Simulation summary

We ran DFT (r2SCAN) on AsSiW (P4/nmm, tetragonal) and found that its average DOS within approximately ±0.2 eV of the Fermi level is 0.483 states/eV per atom.
When PtSe4Ti (P2/m, monoclinic) (on the lattice of HfPtSe4) is calculated with DFT-LDA, the average DOS within approximately ±0.2 eV of the Fermi level is 0.283 states/eV per atom.